First-principles data

We ran transition-state theory on r2SCAN+rVV10 on bis(ethylcyclopentadienyl)ruthenium adsorbed on a full inhibitor layer of (tert-butyl)(dimethylamino)dimethylsilane (bound by SiMe2(tBu)(NMe2) + H* → SiC6H15* + C2H7N; 0.7 per nm²) on SiOCH, modeled as methylated amorphous SiO2 with 2.8 Si-CH3 and 1.4 OH per nm² (1.45 nm² supercell) (remark: not checked against measurements; one patch of a glass that a learned potential made; the slab may have a lower form; with estimated vibrations) and found that its activation energy for molecular desorption from the Arrhenius equation at 250 °C is 0.70 eV, its log10 of the attempt frequency for molecular desorption in s⁻¹ at 250 °C is 18.2, its common logarithm of k_des in s⁻¹ for the molecularly adsorbed species leaving intact at 150 °C is 9.9, its common logarithm of k_des in s⁻¹ for the molecularly adsorbed species leaving intact at 250 °C is 11.5 and its common logarithm of k_des in s⁻¹ for the molecularly adsorbed species leaving intact at 350 °C is 12.6.